Calculated properties

- 15R-SiC (space group No. 160), Ir-for-Si substitution (Ir_Si) (site 2 of 5), sublattice concentration 1/20: DD-PBE0 (remark: doubtful: the moment doesn't fit the electron count, so bands are partly filled on this k-mesh) theoretical width of the largest electronic gap close to EF 0.733 eV, theoretical energy of the lowest unoccupied state relative to the highest occupied state 0.000 eV, total spin moment ms of the cell 0.750 μB, max. atomic spin moment ms 0.302 μB [observed: undoped SiC (15R, R3m): band gap = 3.0 eV (indirect)]